Simulation summary

thallium copper hafnium selenide TlCuHfSe3 (space group Cmcm)
functional: r²SCAN + spin-orbit coupling
remark: The undoped crystal's own electrons and holes change the coefficient by 10 μV/K or more up to 10¹⁸ per cm³ at 600 K and up to 10¹⁹ at 900 K, and the second set's often at heavier doping and lower temperature too. Those values hang on the gap, and on giving electrons and holes the same relaxation time. r2SCAN usually makes a gap too narrow. HSE06 gives these bands a gap of 1.19 eV
undoped conductivity over relaxation time (a, 300 K): 1.4e-05 ×10¹⁸ per Ω m s
undoped conductivity over relaxation time (b, 300 K): 4.8e-07 ×10¹⁸ per Ω m s

nickel palladium iodide NiPdI4 (space group C2/m)
functional: HSE06
computed least direct gap: 1.03 eV

intermetallic Cr2CoIr (space group P4/mmm)
functional: r²SCAN + spin-orbit coupling
magnetic anisotropy constant: 2.54 MJ/m³
magnetic anisotropy energy: 0.27 meV per magnetic atom
magnetic anisotropy field: 27 T
magnetic hardness parameter: 7.51
bound on the energy product: 11 kJ/m³

Mg4Pd5Au4 (space group I4/m)
functional: r²SCAN
field gradient Vzz (Au): 9.97 ×10²¹ V/m²
field gradient's asymmetry (Au): 0.63

magnesium scandium gallium oxide MgScGaO4 (space group Imma), vanadium at the magnesium position
functional: r²SCAN with HSE06 band edges
emission width at 300 K (electron capture at charge +2): 0.66 eV

In2WO6 (space group P42/mnm)
functional: r²SCAN + spin-orbit coupling
undoped Seebeck coefficient (a, 900 K): -457 μV/K
undoped Seebeck coefficient (c, 900 K): -1014 μV/K

C2NaO2 (space group P21/c), at 300 K
functional: r²SCAN
lattice thermal conductivity (b): 1.5 W/(m K)

K2HgZrI6 (space group R3)
functional: r²SCAN+rVV10
field gradient Vzz (Hg): 5.72 ×10²¹ V/m²
field gradient's asymmetry (Hg): 0.00
quadrupole coupling size (Hg): 53.5 MHz
highest NQR line (Hg): 26.8 MHz

lanthanum zirconium oxide La4Zr3O12 (space group P-1)
functional: GW (G₀W₀@r²SCAN)
computed band gap: 5.8 eV

Mg3Ir3Zn2B (space group P-62m), 193Ir Mössbauer spectrum
functional: r²SCAN
quadrupole splitting (Ir): 0.67 mm/s
field gradient Vzz (Ir): 3.93 ×10²¹ V/m²
field gradient's asymmetry (Ir): 0.80

BaMo2O11Se2 (space group Cmc21), at 300 K
functional: r²SCAN
frequency below which heat is carried (50%): 40 cm-1
frequency below which heat is carried (90%): 280 cm-1

barium gallium tin arsenide Ba2GaSnAs (space group P21/m), electron carriers
functional: r²SCAN + spin-orbit coupling
remark: The undoped crystal's own electrons and holes change the coefficient by 10 μV/K or more up to 10¹⁹ per cm³ at 300 K, up to 10²⁰ at 600 K and up to 10²⁰ at 900 K, and the second set's often at heavier doping and lower temperature too. Those values, of which some even have their sign reversed, hang on the gap, and on giving electrons and holes the same relaxation time. r2SCAN usually makes a gap too narrow. HSE06 gives these bands a gap of 0.22 eV
Seebeck coefficient at 600 K (doping 1e+19 per cm³): 6 μV/K

amorphous Zr65W14Cu12Si9
functional: r²SCAN
remark: a learned potential made the glass
Young's modulus: 79.381 GPa

GeOSr3 (space group Pnma), p-type conduction
functional: HSE06 + spin-orbit coupling
Seebeck coefficient at 600 K (doping 1e+21 per cm³): 54 μV/K

ordered Ba0.8Sr0.2Te (space group R-3m), p-type conduction
functional: HSE06 + spin-orbit coupling
highest power factor over relaxation time (300 K): 5.6 ×10¹⁰ W/(m K² s)
highest power factor over relaxation time (600 K): 14 ×10¹⁰ W/(m K² s)
highest power factor over relaxation time (900 K): 29 ×10¹⁰ W/(m K² s)

intermetallic TaMnCoIr (space group Pmmm)
functional: r²SCAN
field gradient's asymmetry (Co): 0.35